r2SCAN meta-GGA predicts that fluorine incorporated interstitially at a Σ = 5 symmetric tilt boundary ((310) boundary plane, [001] rotation axis) in RuAl with the CsCl structure (boundary loaded with 1.18 solute atoms per nm²) (remark: not checked against measurements) has a segregation energy from the same sort of site in bulk RuAl (negative if bound) at the most stable site of -2.64 eV.